monoclinic ordered In0.25Al0.75P0.5As0.5 (Cm); B1WC; calculated energy band gap: 2.22 eV
Be2SSe (I-42d); RS-DDH; calculated energy band gap: 3.94 eV
tetragonal Nb3Mo2Ru (P4/mmm); TPSS; calculated energy band gap: 0.00 eV
TiNb2Mo3 (Cmmm); DFT-PBEsol; calculated energy band gap: 0.00 eV
Ag3Te2 (P4mm); DFT-r2SCAN; calculated energy band gap: 0.00 eV
tetragonal Cu2CrS4 (P-42m), -2% biaxial strain in the (001) plane; DFT (LDA); calculated energy band gap: 0.22 eV
cubic TiRhCuGa (F-43m), -2.4% biaxial strain in the (111) plane; DFT-HSE06; calculated energy band gap: 0.00 eV
trigonal FrRbAg2Te2 (P-3m1), on the lattice of FrKAg2Te2; DFT-HSE06; calculated energy band gap: 1.30 eV
cubic SrCaAuSb (F-43m), -0.75% uniaxial strain along [100]; DD-r²SCANH; calculated energy band gap: 0.80 eV
triclinic AlIn3N2PAs (P1), -1% uniaxial strain along [001]; DFT-r2SCAN; calculated energy band gap: 0.52 eV
tetragonal IrCuZnGa (I-4m2); optPBE-vdW; calculated energy band gap: 0.00 eV
half-Heusler TaCoSn (F-43m); DD-RSH-CAM; calculated energy band gap: 1.11 eV
orthorhombic LaPdZnGa2 (F222); BEEF-vdW; calculated energy band gap: 0.00 eV
monoclinic ordered Ba0.25Sr0.5Ca0.25S (P2/m); optB88-vdW; calculated energy band gap: 2.36 eV
IrSF (P3m1), at 4 GPa; DD-PBE0; calculated energy band gap: 1.88 eV
trigonal lithium hexafluorozirconate; B1WC; calculated energy band gap: 8.81 eV